Computed values

- Ti$_{2}$Si$_{5}$C$_{7}$ (R3m, rhombohedral), P dopant on a Si site (P$_{\mathrm{Si}}$) (site 2 of 5), 5% P substitution: DFT (r2SCAN) a-axis lattice constant 3.134 Å, c-axis lattice parameter 54.74 Å, average distance from the impurity site to the 4 nearest atoms 1.841 Å, ΔV/V (per-atom volumes) -0.237 %
- Ca$_{2}$Cu$_{2}$Ga, (100) film, ~8 Å thick, outermost Ca replaced by Ba: DFT (r2SCAN) density of states within about 0.2 eV of the Fermi energy 0.638 states/eV per atom
- K$_{2}$HgCl$_{4}$ (C2/m, monoclinic), (010) surface plane, film thickness 8.3 Å: WC computed lowest direct bandgap 3.041 eV
- Mg$_{2}$TiIn$_{3}$S$_{8}$ (R-3m, rhombohedral), Ca dopant on a Mg site (Ca$_{\mathrm{Mg}}$), 1-in-4 replacement: MACE-MPA-0 (machine-learned potential) substitutional energy -0.8 eV
- cobalt phosphosulphide (Pmn2$_{1}$, orthorhombic), (110) surface plane, film thickness 13.3 Å: DFT (r2SCAN) E$_{vac}$ − E$_{CBM}$ 4.9 eV
- MoVPt$_{2}$Se$_{8}$ (P2, monoclinic), neutral Se vacancy (Vac$_{\mathrm{Se}}$) (site 2 of 4), 24-atom host supercell: BEEF-vdW total spin magnetic moment of the cell 0.005 Bohr magnetons, max. atomic spin moment m$_{s}$ 0.500 Bohr magnetons
- Y$_{3}$Sc$_{4}$InN$_{8}$ (P-4m2, tetragonal), O dopant on a N site (O$_{\mathrm{N}}$) (site 2 of 4), 1-in-16 replacement: r2SCAN+D3(BJ) computed largest spacing between adjacent energy levels near the Fermi level 0.775 eV, computed occupied-unoccupied gap 0.000 eV
- Pt3SeTe5 (P31m): PET-OMAD-S (machine-learned potential) lowest zone-centre optic mode frequency (negative when imaginary) 53.16 cm⁻¹